DFT results

crystal; system; method; remark; C_Q(¹⁷O) [MHz]; quadrupolar asymmetry parameter ηQ
amorphous InGaZnO4 (cooled at 3 K/ps); "O atom (bonded to 3 In and 1 Zn; 3.37 Å from the defect) at an O vacancy holding two H (charge 0; as two H on metals; the missing O was bonded to 2 In and 1 Ga; nearest metals Ga at 1.9 Å, In at 2.0 Å, In at 2.5 Å, Zn at 3.1 Å and Ga at 3.4 Å)"; DFT (r2SCAN); "such values missed their lab check; a learned potential made the glass"; 2.61; 0.76